Computed values

We ran rev-vdW-DF2 on atomic B coadsorbed with 10.7 preadsorbed F atoms per nm² on Mo(110) (cell cross-section 1.12 nm^2) (remark: the layer has a lower arrangement that the search missed) and found that its shortest interfacial B–Mo bond, adsorbate B to surface Mo is 2.01 Å.